DFT results

molybdenum disulphide, primary knock-on sulfur atom, 2H stacking, PKA with 3 bonded Mo, 150-atom cell, 0 K, lattice from r2SCAN+rVV10, launched along [-0.11 -0.89 1 -0.55] (104° from a bonded neighbour), path 1.1 Å from the S atom 4.7 Å in front, one trajectory with 14.3 eV recoil energy
functional: r²SCAN molecular dynamics
kinetic energy of the struck atom (at 3.65 fs): 13.69 eV
kinetic energy of the struck atom (at 6.15 fs): 12.87 eV
kinetic energy of the struck atom (at 8.73 fs): 11.90 eV
kinetic energy of the struck atom (at 12.81 fs): 10.38 eV
kinetic energy of the struck atom (at 18.71 fs): 8.57 eV
kinetic energy of the struck atom (at 26.84 fs): 7.29 eV

antimony(III) telluride, primary knock-on tellurium atom, tetradymite-type (R-3m), 6-fold Sb coordination of the PKA, 140 atoms, 0 K, r2SCAN+rVV10 lattice constants, PKA launched ~3° from the bond vector to one neighbour, 3° from the nearest PKA→neighbour bond vector, polar angle 132° from c, passing 0.2 Å from the Sb atom 3.2 Å along its path, one run with E_PKA = 9.09 eV
functional: r²SCAN molecular dynamics
kinetic energy of the struck atom (at 8.04 fs): 8.89 eV
kinetic energy of the struck atom (at 11.11 fs): 8.69 eV
kinetic energy of the struck atom (at 17.37 fs): 7.93 eV
kinetic energy of the struck atom (at 24.02 fs): 6.37 eV
kinetic energy of the struck atom (at 36.49 fs): 1.88 eV
kinetic energy of the struck atom (at 51.8 fs): 0.04 eV

InGaAs2, primary knock-on arsenic atom, CuAu-type ordered zinc blende, 2 Ga + 2 In nearest neighbours, 144-atom supercell, 0 K, PKA along [1 -0.03 0.14], 47° from the nearest bond, impact parameter 1.8 Å to the Ga atom 4.5 Å ahead along the path, single trajectory at E_PKA = 11.9 eV
functional: r²SCAN molecular dynamics
kinetic energy of the struck atom (at 61.21 fs): 3.32 eV
kinetic energy of the struck atom (at 93.88 fs): 0.98 eV
kinetic energy of the struck atom (at 138.45 fs): 0.59 eV
kinetic energy of the struck atom (at 205.95 fs): 0.23 eV
kinetic energy of the struck atom (at 303.45 fs): 0.20 eV
kinetic energy of the struck atom (at 453.45 fs): 0.17 eV

silicon dioxide, primary knock-on oxygen atom, α-quartz structure, PKA coordinated by 2 Si, 180-atom supercell, T = 0 K, recoil directed toward a bonded neighbor ~3° off that bond axis, 3° from the direction to a bonded atom and 71° from the c axis, impact parameter 0.1 Å to the Si atom 1.6 Å ahead, single trajectory at a PKA energy of 51.4 eV
functional: r²SCAN molecular dynamics
remark: the pseudopotentials are a few % off in the closest collision
kinetic energy of the struck atom (at 27.94 fs): 3.84 eV
kinetic energy of the struck atom (at 41.18 fs): 1.49 eV
kinetic energy of the struck atom (at 63.21 fs): 0.84 eV
kinetic energy of the struck atom (at 93.91 fs): 0.09 eV
kinetic energy of the struck atom (at 141.69 fs): 0.17 eV
kinetic energy of the struck atom (at 209.75 fs): 0.05 eV

gallium(III) phosphide [F-43m], primary knock-on gallium atom, single 18.8 eV recoil event, 4 P nearest neighbours, 144-atom supercell at 0 K, initial velocity ~3° from [100] and 53° from the vector to one of those neighbours, aimed to miss the P atom 4.2 Å ahead by 1.8 Å
functional: r²SCAN molecular dynamics
kinetic energy of the struck atom (at 59.41 fs): 5.39 eV
kinetic energy of the struck atom (at 86.4 fs): 0.07 eV
kinetic energy of the struck atom (at 132.57 fs): 0.11 eV
kinetic energy of the struck atom (at 194.89 fs): 0.02 eV
kinetic energy of the struck atom (at 294.03 fs): 0.30 eV
kinetic energy of the struck atom (at 434.9 fs): 0.05 eV

Si2N2O, recoiling O atom, sinoite structure, axes c < b < a, bonded to 2 Si, 200-atom cell at 0 K, kicked along [-0.39 1 -0.21], 48° from pointing at a bonded neighbour, on a line that passes 0.6 Å from the N atom 2.6 Å ahead, one trajectory after a recoil of 22.6 eV
functional: r²SCAN molecular dynamics
kinetic energy of the struck atom (at 312.36 fs): 0.00 eV

AlAs [F-43m], recoiling As atom, bonded to 4 Al, 144-atom cell at 0 K, kicked along [0.32 -0.48 1], 26° from pointing at a bonded neighbour, on a line that passes 1.1 Å from the Al atom 2.2 Å ahead, one trajectory after a recoil of 18.8 eV
functional: r²SCAN molecular dynamics
kinetic energy of the struck atom (at 676.29 fs): 0.75 eV
kinetic energy of the struck atom (at 1012.3 fs): 0.05 eV